Sc substituting for Al at the coincidence interface of Al3Sc(111) with Si-terminated 3C-SiC(111), one antisite atom per 1.16 nm², matched at 4:13 surface cells, rotated by 13.9°, SiC strained by 4.1% and 4.1%; RPBE (remark: the same calculation in r2SCAN missed its lab check; an idealized interface, with no sites tried inside the SiC; the conductor would break within itself first); Rice-Wang change in the work of separation per antisite atom (negative if embrittling) (antisite atom on the Al3Sc fracture surface): 1.18 eV
monoclinic zirconia in P21/c, vacancy–S complex (VO–SO), ground-state configuration along the migration path; DFT-r2SCAN (remark: a rival form or path lies close; not checked against measurements); relaxation volume (charge +2, Fermi level at the valence band top): 9.4 Å³; relaxation volume (charge +2, Fermi level at the conduction band bottom): 9.7 Å³